Simulation summary

Crystal  Space group  Case  Theory  Result
cubic Al12Ni  Im-3, No. 204  -  DFT (r2SCAN)  unit-cell parameter a 7.445 Å; D_calc 3.078 g cm⁻³; mean nearest-neighbor separation 2.675 Å; shortest interatomic distance 2.675 Å
triclinic In3ZnAsTe4  P1, No. 1  Cu_Zn center, 1 out of 4  DFT (r2SCAN)  unit-cell parameter a 6.166 Å; b-axis lattice constant 7.553 Å; lattice parameter c 7.566 Å; mean distance between the dopant and its 4 nearest neighbours 2.537 Å; atomic volume change ΔΩ/Ω0 -0.995 %